When the reaction of the SiO2 model cluster Si(OSiH3)2F-OSiH3 with OH⁻ and N(CH3)4⁺ in water that breaks the Si–O bond (3 more waters included explicitly, 1 mol dm⁻³ etchant with its components already associated, proceeds associatively) is calculated with r²SCAN-D4/SMD//B3LYP-D4 (remark: this method missed its lab check; the change with temperature is unreliable), the log10 of the Eyring rate per bond in s⁻¹ (80 °C, 1 mol/L of preassociated etchant) is 5.3.

When BaIn [#63] (r2SCAN-relaxed structure, c < a < b) is calculated with LAK, the product ρλ of resistivity and mean free path (constant mean free path, along a) is 54.8 ×10⁻¹⁶ Ω m², the product ρλ of resistivity and mean free path (constant mean free path, along b) is 66.8 ×10⁻¹⁶ Ω m², the product ρλ of resistivity and mean free path (constant mean free path, along c) is 57.3 ×10⁻¹⁶ Ω m² and the product ρλ of resistivity and mean free path (constant mean free path, from the conductivity's mean over directions) is 59.2 ×10⁻¹⁶ Ω m².

We ran DD-PBE0 on HSE06 geometries on interstitial O in beta-Ga2O3 [C2/m] (charge -1, spin 1/2, about Ci symmetry, nucleus: Ga with 6 O at 1.87 to 2.11 Å, 3.43 Å from the atom with the most spin, mean of 2 alike) (remark: this charge is never the stable one) and found that its quadrupole coupling eQVzz/h of ⁶⁹Ga is -21.1 MHz and its net spin on the atom (in its Voronoi cell) is -0.001 electrons.

When an O atom (bonded to 1 In, 1 Ga and 1 Zn; 2.65 Å from the defect) at interstitial H (charge -1; as a hydroxyl; nearest metals In at 2.5 Å, In at 2.7 Å, Ga at 2.9 Å, In at 3.0 Å and Ga at 3.0 Å) in amorphous InGaZnO4 of low density (5.53 g/cm³) is calculated with HSE06 on r²SCAN geometries (remark: such values missed their lab check; a learned potential made the glass; it may ionize in a larger cell; metals trap two of the electrons, and in HSE06 such forms are almost never as stable as charge +1), the quadrupole coupling C_Q of ¹⁷O is 5.34 MHz.

When a Ge dangling bond with three Ge back-bonds in the near-interface region of Ge(001) covered by GeO2 (1.4 Å into Ge from interface 2, EF = E_VBM(Ge), H2 molecule reference) is calculated with DFT-r2SCAN (remark: one site in one model; not checked against measurements), the formation energy from the H-passivated site (charge +1) is 0.96 eV, the formation energy from the H-passivated site (charge 0) is 0.50 eV and the formation energy from the H-passivated site (charge -1) is 0.42 eV.

When the reaction Zr(tfac)* + 3 F* → Zr vacancy + ZrF3(tfac)(g) (tfac = trifluoroacetylacetonate) at a top Zr atom (originally bonded to 6 F) on β-ZrF4(100) (1.54 nm² cell) is calculated with RPBE//r²SCAN+rVV10 (remark: not checked against measurements), the desorption energy of the etch product is 0.58 eV.

We ran HISS on interstitial H near the interface of Al2O3 on As-terminated In0.5Ga0.5As(001) (5.0 Å into the amorphous Al2O3 from interface 1, the upper As-terminated (001) face of In0.5Ga0.5As against Al2O3, bonded to 1 O at charge +1, bonded to 2 Al at charge -1) (remark: one site in one model; its depth differs with its charge; the same calculation in HSE06 missed its lab check) and found that its transition level above valence band of In0.5Ga0.5As (+1/-1) is 0.09 eV.

When the Rh2Si(1 0 0) surface [#62] (outer planes as cut: Si/Si/Rh/Rh at depths of 0.0/0.3/0.7/1.4 Å, axes: 5.5 × 3.9 × 7.4 Å) is calculated with rev-vdW-DF2 (remark: not checked against measurements), the surface energy (at mid-range chemical potentials) is 2.23 J/m², the surface energy (Si-poor limit) is 2.49 J/m² and the surface energy (Si-rich limit) is 1.97 J/m².

We ran HSE06 ΔSCF on r²SCAN geometries on an O atom (neighbours Zn at 1.98 Å (which has 4 O), Zn at 1.99 Å (4 O), Zn at 2.06 Å (3 O), In at 2.10 Å (5 O); 2.74 Å from the defect) at an O vacancy (charge 0; the missing O was bonded to 2 In and 2 Zn; nearest metals Zn at 1.6 Å, Zn at 1.8 Å, In at 1.9 Å, In at 2.8 Å and Zn at 2.9 Å) in amorphous In-Zn oxide (In:Zn = 1:3) (remark: not checked against measurements; a learned potential made the glass) and found that its core-level O 1s binding-energy shift (relative to its element's mean in the defect-free film) is 0.24 eV.

We ran r²SCAN on HSE06 geometries on O on C's site next to a vacancy of C in 3C-SiC [F-43m] (3C polytype, charge +1, spin 1/2, about Cs symmetry, nucleus: C with 4 Si at 1.87 to 1.90 Å, 1.87 Å from the atom with the most spin, mean of 2 alike) (remark: in a test radical the isotropic part was over 25% off the all-electron value) and found that its isotropic ¹³C hyperfine coupling a is 30.8 MHz and its axial ¹³C hyperfine coupling b (A∥ = a + 2b) is 5.89 MHz.

We ran DFT (LDA) on cerium-doped Hf0.5Zr0.5O2 in the polar Pca2_1 phase, Ce on 25% of cation sites (σ = 0, Hf12Zr12Ce8O64 SQS (one configuration), monodomain, direction 1 = longest axis, direction 3 = +P defined from the fluorite structure) (remark: not checked against measurements; the polar phase is strongly distorted; functionals disagree widely) and found that its piezoelectric constant d33 is -2.4 pm/V and its piezoelectric constant d33,f of a clamped film (along c) is -1.62 pm/V.

We ran ωB97M-V//ωB97X-D3(BJ) on the reaction HfF2(NH2)⁺(g) → HfF2⁺(g) + NH2(g) (remark: not checked against measurements) and found that its dissociation energy at 0 K is 4.95 eV.